Calculated properties

[GGA-PBEsol] Ti2AlC MAX phase (P63/mmc), Mo substituting for Al, 1 in 8: DOS within ~0.4 eV of EF = 0.563 states/eV per atom
[LDA] AlZr6Te2 (#157): DOS within ~0.4 eV of EF = 0.789 states/eV per atom
[r2SCAN+rVV10+SOC] InPtRh2 (#139), zinc substitutional on indium, 1-in-8 replacement: DOS within ~0.4 eV of EF = 0.994 states/eV per atom
[r2SCAN+SOC] A15 AuV3 (#223), silver substitutional on vanadium, 1-in-24 replacement: DOS within ~0.4 eV of EF = 1.213 states/eV per atom